| crystal | system | theory | remark | result |
|---|---|---|---|---|
| Be-substituted wurtzite CaO (4 Be replacing Ca, 16 formula units) | one quasi-random cell, stress-free, space group P1 | r2SCAN+rVV10 | not checked against measurements; the wurtzite cell is probably only metastable; the wurtzite cell's phonons weren't tested | mean bond distance around Ca 2.328 angstrom; effective number of neighbours coordinating calcium 5.2; mean bond distance around Be 1.607 angstrom; effective number of neighbours coordinating beryllium 3.2 |
| RP-structured Ca5Sn4O13 | stress-free, space group Cmc21 | r2SCAN+rVV10 | not checked against measurements | mean bond distance around Ca 2.402 angstrom; shortest nearest-neighbour bond length at Ca sites 2.249 angstrom; effective number of neighbours coordinating calcium 6.1; largest calcium shift from the ideal position 0.40 angstrom; mean bond distance around Sn 2.064 angstrom; shortest nearest-neighbour bond length at Sn sites 2.043 angstrom |